Computed values

1. Hf-doped 2H-MoS2 (P63/mmc) with 4.17% of Mo sites substituted (7.7×10²⁰ cm⁻³), layered bulk, periodic neutral impurities, cell held at the host r2SCAN+rVV10 lattice, point group -6m2 at the dopant: r²SCAN+rVV10 (remark: not checked against measurements) mean Hf nearest-neighbour bond length 2.489 angstrom, deviation of the hafnium position from the ideal site 0.00 angstrom, mean undoped-host bond length at the substitution site 2.405 angstrom